Simulation summary

rhombohedral NaPbSeI (R3m, #160) was studied in GGA-PBEsol (remark: without LO-TO splitting), where its top optical phonon equals 151 cm⁻¹.

Within PET-OMat-S (machine-learned potential), orthorhombic Y₂Sc₂AlN₅ (Immm, #71) is found to have a lowest optical phonon at the zone centre (negative if imaginary) of -246.2 cm⁻¹.

monoclinic MgAgAl₄ (C2/m, #12) was studied in GGA-PBEsol, where its calculated band gap equals 0.00 eV.

tetragonal Rb₂RuO₂Cl₄ (I4/mmm, #139) was studied in r²SCAN (remark: without LO-TO splitting), where its top optical phonon equals 911 cm⁻¹.